| Compound | System | Functional | Remark | Result |
|---|---|---|---|---|
| freestanding (110)-oriented monoclinic ZrO2 (P21/c) thin film with a thickness of 8 cation layers | 2×1 cell, bare | r2SCAN+rVV10 | not checked against measurements | surface energy (mean of both faces) 1.71 J/m²; energy relative to the bulk monoclinic (P21/c) phase 514.5 meV per cation; magnitude of the difference between its faces' vacuum levels 0.00 eV |
| unsupported 7-cation-layer HfO2 (210) slab cleaved from the antipolar Pbca phase | indexed on a 10.0 × 5.2 × 5.0 Å cell, bare | LDA on r2SCAN+rVV10 geometries | not checked against measurements | surface energy (mean of both faces) 2.00 J/m²; energy relative to the bulk monoclinic (P21/c) phase 677.0 meV per cation; energy of the crystal that it was cut from relative to the bulk monoclinic (P21/c) phase 28.9 meV per cation; magnitude of the difference between its faces' vacuum levels 0.11 eV |
| free-standing (111) slab of nonpolar orthorhombic (Pbcn) Hf0.5Zr0.5O2 with 5 cation layers | indexed on a 4.9 × 5.7 × 5.2 Å cell, Hf and Zr in alternate planes, bare | r2SCAN+rVV10 | not checked against measurements; it may have no barrier to the lower form; only metastable | surface energy (mean of both faces) 1.61 J/m²; energy relative to the bulk monoclinic (P21/c) phase 618.8 meV per cation; energy above the lowest structure found for this film 87 meV per cation; magnitude of the difference between its faces' vacuum levels 0.16 eV |